First-principles data

Within CCSD(T) embedded in RPA+, Sn migration by the vacancy mechanism in SnO2 (rutile, charge -4) (remark: In 72 sites r2SCAN's value is 2.70 eV, so it may not be converged with the cell's size; r2SCAN's value in the smaller cell, where this and the later corrections are taken, differs from the larger cell's by 0.26 eV; not checked against measurements) is found to have a hopping barrier ΔE$_{m}$ for the shortest site-to-site jump (3.20 Å) of 2.48 eV. The point defect V$_{\mathrm{N}}$ in CaSr$_{2}$BN$_{3}$ (P4/mmm, tetragonal) (1a position with (x, y, z) = (0, 0, 0)) was studied in r2SCAN with HSE06 band edges (remark: further charges may be stable), where its emission FWHM at 300 K for hole capture in charge state +1 equals 0.41 eV. Within r²SCAN, the (001) surface of MnP-type WP (Pnma) (ending in P over W) is found to have a surface energy per unit area of 2.31 J/m². The point defect Fe$_{\mathrm{Te}}$ in smirnite (Bi$_{2}$O$_{5}$Te) was studied in HSE06, where its (+2/-1) defect level above the top of the valence band equals 0.84 eV, its (+2/-1) defect level below the bottom of the conduction band equals 2.30 eV, its (-1/-2) defect level above the top of the valence band equals 2.02 eV and its (-1/-2) defect level below the bottom of the conduction band equals 1.12 eV. Within HSE06, a nearest-neighbor Zn$_{\mathrm{Ga}}$–Li$_{\mathrm{Ga}}$ pair in wurtzite GaN (remark: the host may rearrange around Li_Ga–Zn_Ga(+1); a lower state of Li_Ga–Zn_Ga(+1) may be missing) is found to have a net magnetic moment of the defect with charge +1 of 2 μB. Within r2SCAN with HSE06 band edges, interstitial Rh in LaRhO3 (Pnma) is found to have a 0–0 transition energy for hole capture starting from charge state 0 of 1.23 eV, a reorganization energy for hole capture by the q = 0 defect of 0.32 eV, a mean phonon energy ħω for hole capture at q = 0 of 35 meV, a lower-bound Huang-Rhys factor for capture of a hole by the defect with charge 0 of 9.0, a classical energy barrier for hole capture by multiphonon emission at charge 0 of 0.65 eV and a luminescence band maximum for radiative capture of a hole by the defect with charge 0 of 0.91 eV. Within r²SCAN, P diffusing interstitially in zinc-blende AlAs (F$\bar{4}$3m, cubic) (1- charge state) is found to have an E$_{mig}$ for 3D diffusion of 1.02 eV. A nearest-neighbor B$_{\mathrm{Si}}$–Al$_{\mathrm{Si}}$ pair in Si$_{2}$N$_{2}$O (Cmc2$_{1}$, orthorhombic) was studied in HSE06, where its net magnetic moment of the defect with charge +1 equals 3 μB, its net magnetic moment of the defect with charge 0 equals 2 μB, its net magnetic moment of the defect with charge -1 equals 1 μB and its net magnetic moment of the defect with charge -2 equals 0 μB.